PET-OMAD-S (machine-learned potential) predicts that rock-salt TiC in Fm3̄m has a longitudinal sound velocity vl (polycrystalline) of 9.839 km s⁻¹, a shear sound speed (polycrystalline) of 5.593 km s⁻¹ and a θD^el of 862.4 K. Experiment gives TiC (Fm-3m) a longitudinal speed of sound of 10.03 km/s (298 K), a transverse speed of sound of 6.1 km/s (ceramic, 96% dense, pulse-echo ultrasonic) and a Debye temperature of 923 K.